Simulation summary

According to BEEF-vdW, on RPBE's structures, the (102) surface of SnGe2Si (I-42d) has an adsorption energy of H by BEEF-vdW of -0.40 eV.
According to r2SCAN+rVV10, La4Bi3 (I-43d) has a shear modulus of 29 GPa and a Young's modulus of 74 GPa.